DFT results

We ran GW (G0W0 from PBEsol) on CuPt-ordered GaAlAs2 (at a pressure of 0.5 GPa) and found that its calculated smallest valence-to-conduction band gap at the same k-point is 1.496 eV.